With HSE06, we obtain for substitutional Nb on the Zr site (site 1 of 2) in HfZrMoN3 (No. 187) (sublattice concentration 1/8) a DOS near EF (about ±0.4 eV) of 0.390 states/eV per atom.

Calculations on La2CrIr3P4 (No. 115) with r2SCAN (remark: not the ground state) yield a DOS near EF (about ±0.4 eV) of 0.349 states/eV per atom, a spin polarization near the Fermi level of 6.73 % and a maximum site-projected spin moment of 3.025 Bohr magnetons.